uncovered (110) face of tungsten, surface W atom (bonded to 10 W, and to Cl of the adsorbate; level with the adsorbate-free surface's top heavy atom; one of 8 alike) beside reacted SnCl4 (split into Sn (on W) and 4 × Cl (on W)), coverage = 0.88/nm2
functional: r2SCAN ΔSCF on r2SCAN+rVV10 geometries
remark: its lab check passed, but had no case like this; other products may be lower
core-level W 4f7/2 binding energy (from the Fermi level, calibrated to one measured line): 31.26 eV
core-level W 4f7/2 binding-energy shift (relative to the substrate's own line): -0.13 eV
initial-state part of the W 4f7/2 shift (relative to the substrate's own line): 0.01 eV
final-state (screening) part of the W 4f7/2 shift (relative to the substrate's own line): -0.14 eV